Computed values

Crystal & Symmetry & Functional & Result \\
\hline
WSnS2Se2 & P-3m1 & rev-vdW-DF2 & mass per unit volume 6.676 g/cc; average nearest-neighbour interatomic distance 2.571 Å; lattice parameter along the a axis 3.536 Å; unit cell dimension c 12.05 Å; average of the 6 shortest interatomic distances from the W site 2.585 Å \\
Sc$_2$PtCu$_2$ & I4/mmm & DFT-r2SCAN & mass per unit volume 8.549 g/cc; average nearest-neighbour interatomic distance 2.681 Å; lattice parameter along the a axis 3.321 Å; unit cell dimension c 14.52 Å; average of the 14 shortest interatomic distances from the Pt site 2.995 Å \\
K$_2$CuAgHf$_2$Se$_6$ & Amm2 & DFT-HSE06 & theoretical lowest direct bandgap 1.226 eV; median optical transition energy E$_{med}$ 5.258 eV \\
LiZrNiIn & P4/nmm & DFT-HSE06 & density of states within about 0.2 eV of the Fermi energy 0.307 states/eV per atom \\